Computed values

tetragonal AlGaIn2P4 (space group I-4, no. 82), neutral indium vacancy (V_In) (site 1 of 2), 32 atoms per supercell, pure elements as reference / MACE-MPA-0+D3(BJ) (machine-learned potential) / E_form 2.86 eV
VO2, (100)-oriented slab, roughly 9 angstroms thick / PBE / cell parameter a 2.843 Å / lattice parameter b 4.587 Å / mean nearest-neighbor separation 1.840 Å / thickness excluding van der Waals radii 8.832 Å
AsSbBr3I3, sheet / WC (remark: doubtful) / E_vac − E_VBM 6.42 eV
rocksalt ZnO(110) surface, slab thickness = 6.0 Å / PBEsol (remark: doubtful: the gap is so narrow that the bands may be crossed or inverted) / computed band gap E_g 0.04 eV [measured: bulk ZnO (phase not stated): band gap 3.2 eV (probably optical gap)]
monoclinic InBi2SbTe6 (space group Cm, no. 8), 2D sheet, number of layers: 2 / LDA (remark: doubtful) / E_vac − E_VBM 5.34 eV
tetragonal Ta2N2SeS (space group P4mm, no. 99) / PET-OMat-S (machine-learned potential) / G_Hill 74.80 GPa / Young's modulus (Voigt–Reuss–Hill average) 197.7 GPa / ΔH_mix relative to TaNS (P4/nmm) and TaNSe (P4/nmm) 9.419 meV per atom / ν (Hill average) 0.322 / polycrystalline longitudinal sound velocity 5.270 km s⁻¹ / polycrystalline transverse sound velocity 2.704 km s⁻¹
monoclinic In3PAsSb(010) surface (space group Cm, no. 8), slab thickness = 8.7 Å / HSE06 / computed band gap E_g 1.68 eV
orthorhombic InS (space group Pnnm, no. 58), cadmium replacing indium (Cd_In), site fraction 1/16 / r2SCAN / substitutional energy 1.28 eV
monoclinic BiSbTe3 (space group P2/m, no. 10), lead replacing bismuth (Pb_Bi), with 25% lead / r²SCAN+rVV10 / computed occupied-unoccupied gap 0.000 eV
orthorhombic Al2Ru3Nb(010) surface (space group Cmmm, no. 65), slab thickness = 6.4 Å / PBEsol / electron work function 4.69 eV
hexagonal WNbO4 (space group P-6m2, no. 187), with +1.5% equibiaxial strain applied parallel to (0001) / PBE+D3(BJ) (remark: doubtful) / density of states within about 0.4 eV of the Fermi energy 0.327 states/eV per atom
ilmenite SnCdO3(0001) surface, slab thickness = 10.0 Å / PBEsol / E_vac − E_VBM 6.44 eV